DFT results

Zr-Cu-Zn compound ZrCuZn3 (P21/m, No. 11) by DFT (r2SCAN) => C44 56.4 GPa, C55 35.9 GPa, C66 72.3 GPa, C15 -25.4 GPa, C25 8.9 GPa, C35 12.6 GPa
rubidium potassium plutonium fluoride Rb2KPuF6 (C2/m, No. 12) by DFT (r2SCAN) => volume per atom 20.9 Å³/atom
thallium yttrium cadmium chloride TlYCdCl6 (P-31c, No. 163) by r²SCAN+rVV10 => formation energy per atom -1.94 eV/atom
NiRuCuSi (F-43m) by DFT (r2SCAN) => Ni 3d partial density of states at the Fermi level per eV per Ni atom 0.50, Ru 4d partial density of states at the Fermi level per eV per Ru atom 0.82, Cu 3d partial density of states at the Fermi level per eV per Cu atom 0.18, Si 3p partial density of states at the Fermi level per eV per Si atom 0.10